DFT results

According to r2SCAN+rVV10, ZrO2:Ca (Pca2₁, 6.25% cation-site substitution, 3.12% of O sites vacant for charge balance) ((001) film at 0% biaxial strain, one quasi-random Zr30Ca2O62 cell, single domain, axis 1 the long one and 3 along the polarization as counted from fluorite) (remark: not checked against measurements; the polar phase is strongly distorted) has an effective piezoelectric coefficient d33,f of a clamped film along the film normal of 0.54 pm/V.